First-principles data

| compound | space group | theory | average DOS within approximately ±0.4 eV of the Fermi level [states/eV per atom] |
|---|---|---|---|
| Y8PtP3Te4 | R-3m | DFT (r2SCAN) | 0.503 |